DFT results

indium aluminum antimonide InAl2Sb3 in Imm2, (010) surface, 6.7 Å slab
functional: r²SCAN
surface energy: 0.7 J/m²

ordered CdS0.5Se0.5(100) in P4/nmm, 8.0 Å slab
functional: r²SCAN
surface energy: 0.4 J/m²

θ-Al2Cu(101), 5.7 Å slab
functional: WC
remark: doubtful: it includes the strain energy of another functional's geometry
surface energy: 1.3 J/m²

ordered Si1.5Ge0.5C(100) in Imm2, 6.2 Å slab
functional: GGA-PBEsol
surface energy: 1.6 J/m²

trigonal Mg3Bi2(11-20), 7.0 Å slab
functional: GGA-PBEsol
surface energy: 0.6 J/m²

cubic BSb(110), 7.4 Å slab
functional: RPBE
surface energy: 1.1 J/m²

MgZn5O6 in P31m, (10-10) surface, 9.7 Å film
functional: MACE-MPA-0+D3(BJ) (machine-learned potential)
surface energy: 1.2 J/m²

beta-MoSi2(0001), 11.0 Å slab
functional: GGA-PBE
remark: doubtful: it includes the strain energy of another functional's geometry
surface energy: 2.0 J/m²

tetragonal rutile VO2(001), 4.2 Å slab
functional: DFT-LDA
surface energy: 2.0 J/m²

In4AlAs5 in I-4m2, (100) surface, 6.4 Å film
functional: PET-OMat-S+D3(BJ) (machine-learned potential)
surface energy: 0.7 J/m²

indium gallium nitride InGa2N3 in Cmc2_1, (100) surface, 14.9 Å slab
functional: PBE+D3(BJ)
remark: doubtful: it includes the strain energy of another functional's geometry
surface energy: 1.9 J/m²

AlBiO3 in R-3, (11-20) surface, 7.6 Å film
functional: GGA-PBEsol
surface energy: 0.8 J/m²